compound & symmetry & case & functional & remark & result \\
\hline
bond-breaking step H2O* → OH* + hydrogen adatom on molybdenum (110) with a preadsorbed CH2CHCH2 density of 2.7 nm⁻² & - & cell cross-section 1.12 nm^2 & harmonic transition-state theory on RPBE//rev-vdW-DF2 & - & log10 of the forward rate constant in s⁻¹ (200 °C) 9.7; log10 of the forward rate constant in s⁻¹ (300 °C) 10.1; log10 of the forward rate constant in s⁻¹ (400 °C) 10.5; log10 of the backward rate constant in s⁻¹ (300 °C, per site at unit coverages) 0.1 \\
a-InGaZnO (In:Ga:Zn = 3:2:1) & - & In atom (neighbours O at 2.08, 2.13, 2.21, 2.21 and 2.27 Å; nearest metal Zn at 3.30 Å; 5.21 Å from the defect) at an O vacancy holding two H (charge +1; as H2; the missing O was bonded to 2 In, 1 Ga and 1 Zn; nearest metals Ga at 2.0 Å, Zn at 2.6 Å, In at 2.8 Å, In at 3.1 Å and In at 3.6 Å) & HSE06 on r2SCAN geometries & a learned potential made the glass; it may ionize in a larger cell; this form is never the stable one in HSE06 & net s spin on the atom (in its PAW sphere) 0.014 electrons; net p spin on the atom (in its PAW sphere) 0.006 electrons; net d spin on the atom (in its PAW sphere) 0.001 electrons \\
the (301)[010] symmetric tilt grain boundary in rutile TiO2 & - & - & PBEsol & from thin grains and few k-points, so it can be tenths of an eV off; may depend on the cell's size & highest occupied level relative to the bulk valence band maximum -0.08 eV; lowest empty level relative to the bulk conduction band minimum 0.09 eV \\
indium gallium zinc oxide & No. 10 & Al_Zn–N_O center, Ga and Zn ordered in rows, charge +1, spin 1/2, on the O site with 2 Ga and 2 Zn at a mean 2.03 Å, about Cs symmetry, nucleus: Zn with 4 O at 1.93 to 2.03 Å, 2.55 Å from the atom with the most spin & HSE06 & the isotropic part lacks core polarization & isotropic ⁶⁷Zn hyperfine coupling a -15.7 MHz; axial ⁶⁷Zn hyperfine coupling b (A∥ = a + 2b) 2.05 MHz \\
elemental silicon-I & - & Al_Si–Zn_Si center, charge -1, atom: Al with 3 Si at 2.41 Å and 1 Zn at 2.75 Å, part of the defect & r2SCAN ΔSCF & such values missed their lab check, which had only other elements; one k-point can split like atoms by about 0.3 eV; less sure, as charge may have moved towards the hole & core-level Al 2p binding-energy shift (relative to Al on Si's site at charge -1) 0.87 eV; final-state (screening) part of the Al 2p shift (relative to Al on Si's site at charge -1) -0.17 eV \\
wet-etch step in which aqueous F⁻ breaks the Si-Ge bond of the SiGe cluster model SiH2(OH)-GeH3 & - & microsolvated by 3 extra waters, 1 mol/L etchant, associative route & ωB97M-V/SMD//B3LYP-D4 & this method missed its lab check; no saddle was found, so a constrained structure stands in for it & Gibbs energy of the first transition state relative to the separated reactants (Si-F forms, 25 °C) 46.7 kJ/mol \\
amorphous SiO2 film surface with an areal OH density of 4.1/nm² & - & reaction C8H11O2Si* + H* → C6H6 + C2H6O2Si* at a full inhibitor layer of trimethoxy(phenyl)silane (bound by SiPh(OMe)3 + H* → SiC8H11O2* + CH4O; 2.1 per nm²), simulation cell cross-section 1.45 nm² & ωB97M-V//r2SCAN+rVV10 & r2SCAN+rVV10 missed its lab check on layers' densities and losses; one patch of a glass that a learned potential made; the slab has a lower form & activation barrier 1.82 eV; reaction energy (to the adsorbed products) -0.95 eV; reaction energy (to the separated products) -0.43 eV; desorption energy of the gaseous product 0.52 eV \\
the gas-phase dissociative electron attachment e⁻ + CHFClI → CFClI + H⁻ & - & - & B2GP-PLYP-D3(BJ)//ωB97X-D3(BJ) & not checked against measurements & thermochemical threshold energy at 0 K 3.46 eV \\
m-ZrO2(-111) with 4.5 bridging OH nm⁻², after Cl substitution of 0.8 OH nm⁻² & - & 1.33 nm^2 surface supercell & r2SCAN+rVV10 & - & shift of the vacuum level from the unmodified surface (against the potential deep in the slab) 0.31 eV \\
chlorinated (-111)-oriented slab of monoclinic HfO2 with 9.2 × 10¹⁴ chlorine atoms per cm² & - & reaction Hf* + 4 Cl* + THF(g) → Hf vacancy + HfCl4(THF)(g) at a top Hf atom (originally bonded to 4 O and 3 Cl), 1.31 nm^2 surface supercell & RPBE//r2SCAN+rVV10 & not checked against measurements; includes the strain of a crowded layer; may include a rearrangement of the surface & overall reaction energy per atom removed -2.75 eV \\
gaseous CF3CF2CHF2 & - & name: 1,1,1,2,2,3,3-heptafluoropropane & binary-encounter-Bethe (BEB) theory on Hartree-Fock orbitals with an ωB97M-V threshold & not checked against measurements; its ionization threshold is unsure & electron-impact ionization rate coefficient (Maxwellian electrons, kT = 2 eV) 1.5e-17 m³/s; electron-impact ionization rate coefficient (Maxwellian electrons, kT = 3 eV) 2.5e-16 m³/s; electron-impact ionization rate coefficient (Maxwellian electrons, kT = 5 eV) 3.4e-15 m³/s; electron-impact ionization rate coefficient (Maxwellian electrons, kT = 10 eV) 3.3e-14 m³/s \\
4H-carborundum & No. 186 & As_Si–V_Si center, 4H polytype, charge -2, spin 1/2, on the quasi-cubic site of Si and the quasi-cubic site of Si, about C1 symmetry, nucleus: C with 4 Si at 1.87 to 1.91 Å, 2.92 Å from the atom with the most spin & HSE06 & - & isotropic ¹³C hyperfine coupling a 17.5 MHz; axial ¹³C hyperfine coupling b (A∥ = a + 2b) 3.48 MHz; net spin on the atom (in its Voronoi cell) 0.032 electrons; net s spin on the atom (in its PAW sphere) 0.003 electrons; net p spin on the atom (in its PAW sphere) 0.017 electrons \\
elementary step SiH3N(CH3)2* + * → N(CH3)2* + SiH3* on tetragonal MoSi2(112) with Si termination & - & - & rev-vdW-DF2 & not checked against measurements & reaction energy (each species adsorbed separately) -0.49 eV \\
Ti-substituted Pca2₁ ZrO2, 6.25% of cation sites & - & (111) thin film, -1% epitaxial strain, one Zr30Ti2O64 SQS supercell, lowest unconstrained path found for ferroelectric switching of 32 f.u. & PBEsol & not checked against measurements & switching barrier 28.2 meV per formula unit \\
gas-phase reaction BH2(OiPr) → BH3 + Me2CO & - & - & transition-state theory on ωB97M(2)//PBE0-D3(BJ) & not checked against measurements; the saddle lies below the separated products & log10 of the high-pressure rate constant in s⁻¹ (200 °C) -6.9; log10 of the high-pressure rate constant in s⁻¹ (300 °C) -3.2; log10 of the high-pressure rate constant in s⁻¹ (400 °C) -0.6 \\
CH2C(O)NC adsorbed on the Ru(10-15) surface & - & - & optB88-vdW//rev-vdW-DF2 & the same calculation in rev-vdW-DF2 missed its lab check & formation energy (against CH4(g), NH3(g), H2O(g) and H2(g)) 2.94 eV \\
gaseous MnBr(CO) & - & name: bromo(carbonyl)manganese & ωB97M-V without VV10//ωB97X-D3(BJ) & - & dipole moment 2.35 D \\
CdTe & F-43m & antiphase boundary on (110), after sliding sideways from the ideal structure, with 10×10²⁰ free holes per cm³ & HSE06 on r2SCAN geometries & not checked against measurements; the cell has little or no gap & fault energy 679 mJ/m² \\
amorphous form of In2O3 & - & O atom (bonded to 4 In; 2.83 Å from the defect) at an O vacancy (charge +2; the missing O was bonded to 4 In; nearest metals In at 2.1 Å, In at 2.2 Å, In at 2.9 Å, In at 3.0 Å and In at 3.9 Å) & HSE06 on r2SCAN geometries & such values missed their lab check; a learned potential made the glass & quadrupole coupling C_Q of ¹⁷O -2.71 MHz \\
a-InGaZnO (In:Ga:Zn = 1:2:1) & - & O atom (bonded to 2 In, 1 Ga and 1 Zn at 1.91 to 2.29 Å), quenched, defect-free, sample ID 3 & HSE06 on r2SCAN geometries & such values missed their lab check; a learned potential made the glass & quadrupole coupling C_Q of ¹⁷O -3.96 MHz \\
TiCl4 adsorbed on AlN(10-10) with one OH on each top Al and one H on each top N & - & coverage 1.08 × 10¹⁴ cm⁻², molecular state & RPBE-D3//r2SCAN+rVV10 & not checked against measurements; the surface is metastable, as it has a lower form & adsorption energy (negative if bound) -1.36 eV \\
an isolated pair of neutral Ag and Pb atoms & - & lowest electronic state found, relative to the separate atoms & scalar-relativistic PBE0 & not checked against measurements & interaction energy (0.9 Å apart) 514.1 eV; interaction energy (1 Å apart) 327.4 eV; interaction energy (1.1 Å apart) 213.2 eV \\
hafnium–gold neutral-atom pair in isolation & - & lowest state identified, negative values mean the gold end is negative & scalar-relativistic r2SCAN & - & dipole moment (0.45 Å apart) -1.44 D; dipole moment (0.5 Å apart) -1.25 D; dipole moment (0.6 Å apart) -4.03 D; dipole moment (0.7 Å apart) -5.47 D; dipole moment (0.8 Å apart) -1.93 D; dipole moment (0.9 Å apart) -1.47 D \\
a-InGaZnO (In:Ga:Zn = 1:3:6) & - & Ga atom (bonded to 4 O; 3.94 Å from the defect) at an O vacancy (charge +2; the missing O was bonded to 1 Ga and 3 Zn; nearest metals Zn at 1.9 Å, Zn at 2.4 Å, Ga at 2.8 Å, Zn at 3.0 Å and Zn at 3.1 Å) & LAK on r2SCAN geometries & such values missed their lab check; a learned potential made the glass & quadrupole coupling C_Q of ⁷¹Ga 14.6 MHz \\